First-principles data

compound	space group	case	functional	result
Co2PtNi3 (0001) surface	R-3m, no. 166	6.2 Å thick	r2SCAN	net magnetic moment 1.14 μB per atom
ZrPdIn5	P4/mmm, no. 123	-	BEEF-vdW	density of states within about 0.4 eV of the Fermi level 0.523 states/eV per atom